Simulation summary

| crystal | space group | theory | remark | highest zone-center phonon [cm⁻¹] |
|---|---|---|---|---|
| Ru5Ir6Co | Immm | DFT-PBEsol | without LO-TO splitting | 242 |
| Bi3Se3O | P63/m | DFT-PBEsol | without LO-TO splitting | 417 |
| Ti6Co7 | R-3m | DFT-PBEsol | without LO-TO splitting | 360 |
| Y2Co2Zn | Immm | PET-OMat-S (machine-learned potential) | without LO-TO splitting | 209 |
| RbNaZnS2 | C2/c | DFT-PBEsol | without LO-TO splitting | 326 |
| Fr2PtH2 | I4/mmm | DFT-PBEsol | without LO-TO splitting | 1971 |
| ZnGePAs | Cc | PET-MAD-S 1.6 (machine-learned potential) | without LO-TO splitting | 353 |
| LaPdAuGe2 | P4/nmm | DFT-PBEsol | without LO-TO splitting | 236 |
| Cu2MoSe4 | I-42m | rVV10 | without LO-TO splitting | 314 |
| Ni3GeTe2 | P63/mmc | DFT (LDA) | without LO-TO splitting | 326 |
| CoCuSn2 | P-3m1 | PET-OMat-S (machine-learned potential) | without LO-TO splitting | 229 |
| In2Sn7 | P-31m | DFT-PBEsol | without LO-TO splitting | 101 |
| HgZn2S3 | P3m1 | DFT-PBEsol | without LO-TO splitting | 335 |
| MgHf2Ni4Al | P-3m1 | DFT-PBEsol | without LO-TO splitting | 367 |
| FeRh2Al3 | P4/mmm | SevenNet-0 (machine-learned potential) | without LO-TO splitting | 372 |
| Rh3Ni | Pm-3m | DFT-PBEsol | without LO-TO splitting | 240 |
| Sc4Zn | I4/mmm | PET-OMat-S (machine-learned potential) | without LO-TO splitting | 196 |
| MgNi2Cu3 | R-3m | DFT-PBEsol | without LO-TO splitting | 354 |
| Mn3Fe5 | R-3m | MEAM (force field) | not the ground state; without LO-TO splitting | 248 |
| Ta5Mo2 | I4/mmm | DFT-PBEsol | without LO-TO splitting | 234 |
| Sc5Co4Cu | P4/mmm | DFT-PBEsol | without LO-TO splitting | 316 |
| Nb2W2Mo | Fmm2 | DFT-PBEsol | without LO-TO splitting | 243 |
| Ni6SiS2 | I4mm | DFT-PBEsol | without LO-TO splitting | 462 |
| NbW4Mo | P3m1 | DFT-PBEsol | without LO-TO splitting | 260 |
| CdHg2Zn2Te5 | I-4m2 | DFT-PBEsol | without LO-TO splitting | 181 |
| FeIr2Rh | I4/mmm | DFT-PBEsol | without LO-TO splitting | 238 |
| ZrTaRu | I4mm | DFT-PBEsol | without LO-TO splitting | 229 |
| Rb3HCl2 | P-3m1 | PET-OMAD-S (machine-learned potential) | without LO-TO splitting | 596 |
| HfAsP | P4/nmm | SevenNet-l3i5 (machine-learned potential) | without LO-TO splitting | 302 |
| AgP3O8 | C2/m | DFT-PBEsol | without LO-TO splitting | 1266 |
| BaPt4Al4 | I4/m | DFT-PBEsol | without LO-TO splitting | 372 |
| Ag7Al3 | Pmm2 | DFT-PBEsol | without LO-TO splitting | 283 |